Simulation summary

r2SCAN meta-GGA predicts that scandium interstitial in amorphous Si<sub>2</sub>N<sub>2</sub>O (charge state +3, E<sub>F</sub> at midgap, averaged over the lowest-energy site of each cell) (remark: not checked against measurements; a learned potential made the glass; the guest binds to a flaw of the glass in some cells) has a solution energy referenced to bulk Sc of 0.66 eV and a formation energy with μ_Sc set to the energy of an isolated Sc atom of -3.35 eV. r2SCAN meta-GGA predicts that a freestanding 2.95-nm-thick (001)-oriented thin film of tetragonal NbAs (I4<sub>1</sub>md) (20-atomic-layer slab, asymmetrically terminated, topmost layer Nb, 300 K, J ∥ lower-σ in-plane <100> axis) (remark: not checked against measurements; magnetic here, unlike the bulk, perhaps spuriously) has a G<sub>ball</sub>/W of 6.28 G₀/nm, a ballistic conductance normalised to cross-sectional area of 0.165 ×10¹⁵ S/m², a (G<sub>bal</sub>/A)/(G<sub>bal</sub>/A)_bulk of 3.27, a conductivity relative to bulk at the same constant relaxation time of 2.63 and a percentage of ballistic conductance carried by majority-spin electrons of 50 %. r2SCAN on r2SCAN+rVV10 geometries gives a surface Ir atom (bonded to 9 Ir, and to N of the adsorbate; 0.2 Å above the adsorbate-free surface's top heavy atom; one of 2 alike) beside intact adsorbed Zr(NEtMe)4 on clean (111) surface of iridium (at a coverage of 0.63/nm²) a ground-state partial charge on Ir from Bader analysis of 0.13 e and an Ir Bader charge (core-hole state, incl. hole charge) of -0.03 e. RPBE//rev-vdW-DF2 predicts that the reaction SiH3N(CH3)2* → N(CH3)2* + SiH3* on Si-terminated Mo3Si(110) precovered with 3.0 CO per nm² (1.35 nm² cell) has an activation barrier relative to the adsorbed reactant of 1.60 eV, a TS energy vs. gas-phase reactant of 0.57 eV and a coverage-induced shift of the transition-state energy from its clean-surface value, both relative to the gas phase of 0.08 eV. r2SCAN molecular dynamics predicts that the recoil ejection of GeF from the surface of initially bare Ge(100), with buckled dimers (p(2×2)), then modified (added F: 3.1 per nm²) (kick along the outward normal to the group GeF as a whole, which has 3 Ge-Ge bonds to the surface and whose Ge lies 1.67 Å below the highest atom, 1.28 nm² cell at 0 K, one trajectory after a recoil of 5.666 eV) has a sphere-integrated magnetic moment on the GeF fragment after 15.83 fs of 0.00 μ_B, a sphere-integrated magnetic moment on the GeF fragment after 33.5 fs of 0.00 μ_B, a sphere-integrated magnetic moment on the GeF fragment after 53.11 fs of 0.17 μ_B, a sphere-integrated magnetic moment on the GeF fragment after 76 fs of 0.18 μ_B, a sphere-integrated magnetic moment on the GeF fragment after 105.42 fs of 0.18 μ_B and a sphere-integrated magnetic moment on the GeF fragment after 134.84 fs of 0.19 μ_B. r2SCAN+rVV10 gives a Ti adatom on bare GaAs(110) (remark: functionals disagree on its spin) a shortest adatom–Ga bond length at the saddle point of the hop with the lowest activation energy of 2.51 Å, a transition-state height above the clean surface's topmost atom, for the lowest-barrier hop of 0.13 Å, a Bader charge at the transition state for the most favourable hop of 1.15 e and a magnitude of the adatom's Hirshfeld magnetic moment (spin only) at the easiest hop's transition state of 1.71 μ_B. r2SCAN meta-GGA predicts that V<sub>O</sub>-mediated S<sub>O</sub> diffusion in orthorhombic HfO<sub>2</sub> (Pca2<sub>1</sub>) (path: the lowest for long-range travel along one line, charge 0) (remark: a rival form or path lies close; it may have changed its form; not checked against measurements) has an E<sub>m</sub>(ΔV/V<sub>0</sub> = -1.5%, hydrostatic strain) of 2.866 eV. harmonic transition-state theory on r2SCAN+rVV10//rev-vdW-DF2 gives the surface reaction CH<sub>3</sub>CH(CH<sub>3</sub>)OH_ads → CH<sub>3</sub>CH(CH<sub>2</sub>)OH_ads + H_ads on Ru(0001) with 9.8 × 10¹⁴ cm⁻² of preadsorbed CO (periodic surface cell of 1.02 square nanometres) (remark: the same calculation in rev-vdW-DF2 missed its lab check on clean surfaces' barriers; any barrier to entering the layer is left out; may be too fast, as any rise to the separated fragments isn't counted) a decadic logarithm of the reactive sticking coefficient at 300 °C in the absence of blocking by the layer of -2.8. spin-polarized r2SCAN+rVV10 on geometries relaxed without spin gives a short-circuited TiN(111)/ZrO<sub>2</sub>(001)/TiN(111) capacitor with a polar Pca2_1 film and Ti-terminated electrodes (8 cation planes thick, rock-salt TiN strained to fit the film, abrupt single-domain model, polarization counted from cubic fluorite, with 1/2 F added for each outermost cation at its top interface, at the top electrode) (remark: the same calculation in r2SCAN+rVV10 missed its lab check; a band edge is near the Fermi level in r2SCAN+rVV10, so carriers may spill into the film; electrons in the film probably pin an interface's barrier; includes any change in the interface's bonding) an n-type SBH difference between polarization states (away from minus toward the electrode) of -0.08 eV. G0W0@ωB97X-D3(BJ)//ωB97X-D3(BJ) gives gaseous HCO (name: formyl radical) (remark: not checked against measurements) an electron binding energy of occupied level 7, numbered downward from the highest with degenerate levels taken together of 20.2 eV, an electron binding energy of occupied level 8, numbered downward from the highest with degenerate levels taken together of 21.1 eV and an electron binding energy of occupied level 9, numbered downward from the highest with degenerate levels taken together of 34.3 eV. DD-r2SCAN predicts that the vacancy-Ga pair (V<sub>Zn</sub>–Ga<sub>Zn</sub>) in monoclinic InGaZnO<sub>4</sub> (P2/m) (ordered cation arrangement, net magnetization 1 μB (q = 0), 0 μB (q = -1)) (remark: one charge is never the lowest (negative U); such values missed their lab check) has a spectral width of the emission at T = 0 K (e⁻ capture, initial q = 0) of 0.52 eV. DD-RSH-CAM predicts that a Li-for-Ga substitution in cubic Ga<sub>3</sub>AlP<sub>4</sub> (P-43m) (ordered alloy) (remark: may be too deep) has a trap level E<sub>t</sub> − E<sub>v</sub> (-1/0) of 0.37 eV, a trap depth E<sub>c</sub> − E<sub>t</sub> (-1/0) of 2.00 eV, a trap level E<sub>t</sub> − E<sub>v</sub> (-2/-1) of 0.75 eV and a trap depth E<sub>c</sub> − E<sub>t</sub> (-2/-1) of 1.62 eV.